Computed values

Crystal; System; Method; Remark; Result
NiSi(111) slab with one Pt atom substituted at the Ni site 0.3 Å below its Ni/Si-terminated surface; unit cell with b < a < c; RPBE on rescaled rev-vdW-DF2 geometries; the same calculation in rev-vdW-DF2 missed its lab check on pure metals; "substitution energy (Pt taken from solid Pt, Ni returned to ferromagnetic solid Ni) -0.77 eV; segregation energy (from the like site 4.0 Å deep, negative if this site is favored) -0.50 eV"
single Mo-for-Al substitution in the surface plane of NiAl(110) with mixed Al/Ni termination; -; rev-vdW-DF2; this method missed its lab check on pure metals; "substitution energy (Mo taken from solid Mo, Al returned to solid Al) 2.45 eV; segregation energy (from the like site 4.2 Å deep, negative if this site is favored) 0.14 eV"
Hf in place of one Ir atom 0.3 Å below the Al/Ir-terminated IrAl(110) surface; -; RPBE on rescaled rev-vdW-DF2 geometries; the same calculation in rev-vdW-DF2 missed its lab check on pure metals; "substitution energy (Hf taken from solid Hf, Ir returned to solid Ir) 0.31 eV; segregation energy (from the like site 4.4 Å deep, negative if this site is favored) -1.65 eV"
F in place of one Ti atom 1.3 Å below the Al-terminated Al3Ti(110) surface; F relaxes off the site; rev-vdW-DF2; "this method missed its lab check on pure metals; metastable, as the impurity lies lower away from the site"; "substitution energy (F taken from gaseous HF minus ½ H2, Ti returned to solid Ti) 0.85 eV; segregation energy (from the like site 4.0 Å deep, negative if this site is favored) -0.68 eV"
CoSi(100) slab with one W atom substituted at the Co site 0.9 Å below its Co/Si-terminated surface; -; r²SCAN+rVV10 on rescaled rev-vdW-DF2 geometries; "the same calculation in rev-vdW-DF2 missed its lab check on pure metals; the slab may have a lower magnetic state; the clean slab may be magnetic"; substitution energy (W taken from solid W, Co returned to ferromagnetic solid Co) 1.47 eV
single Ru dopant replacing a host atom 2.2 Å under the Ti(0001) surface; -; rev-vdW-DF2; "this method missed its lab check on pure metals; magnetic, but relaxed without spin; run without spin, though it may be magnetic; a whole plane shifted sideways, so it may depend on the slab's size"; "substitution energy (Ru taken from solid Ru, Ti returned to solid Ti) -0.58 eV; segregation energy (from the like site 4.5 Å deep, negative if this site is favored) 0.00 eV"
Si-terminated PtSi(011) surface with one Si atom at 1.9 Å depth replaced by As; unit cell with b < a < c; rev-vdW-DF2; "this method missed its lab check on pure metals; metastable, as the impurity lies lower away from the site"; "substitution energy (As taken from gaseous AsH3 minus 3/2 H2, Si returned to solid Si) 0.22 eV; segregation energy (from the like site 5.1 Å deep, negative if this site is favored) -0.11 eV"
W in place of one Si atom in the top plane of the Mo/Si-terminated tetragonal MoSi2(110) surface; -; BEEF-vdW on rescaled rev-vdW-DF2 geometries; the same calculation in rev-vdW-DF2 missed its lab check on pure metals; "substitution energy (W taken from solid W, Si returned to solid Si) 1.08 eV; segregation energy (from the like site 4.5 Å deep, negative if this site is favored) -2.19 eV"
single N_Ir defect on a site 0.7 Å under the stepped (211) surface of Ir; N shifts off the site during geometry optimization; r²SCAN+rVV10 on rescaled rev-vdW-DF2 geometries; "the same calculation in rev-vdW-DF2 missed its lab check on pure metals; metastable, as the impurity lies over 1 eV lower away from the site"; "substitution energy (N taken from gaseous NH3 minus 3/2 H2, Ir returned to solid Ir) 2.66 eV; segregation energy (from the like site 4.6 Å deep, negative if this site is favored) -2.07 eV"
amorphous Ru50Ta50 with one Ru atom replaced by Y; averaged over sites; RPBE on r²SCAN geometries; "not checked against measurements; a learned potential made the glass; only 2 sites gave a value"; substitution energy (against bulk Y and bulk Ru) 1.99 eV
single Ti dopant replacing a host atom 1.9 Å under the Pd(100) surface; -; BEEF-vdW on rescaled rev-vdW-DF2 geometries; the same calculation in rev-vdW-DF2 missed its lab check on pure metals; "substitution energy (Ti taken from solid Ti, Pd returned to solid Pd) -3.30 eV; segregation energy (from the like site 3.9 Å deep, negative if this site is favored) -0.14 eV"
Cl in place of one Ru atom 0.7 Å below the Ru(10-10) surface; Cl relaxes off the site; rev-vdW-DF2; this method missed its lab check on pure metals; "substitution energy (Cl taken from gaseous HCl minus ½ H2, Ru returned to solid Ru) -0.19 eV; segregation energy (from the like site 4.6 Å deep, negative if this site is favored) -4.54 eV"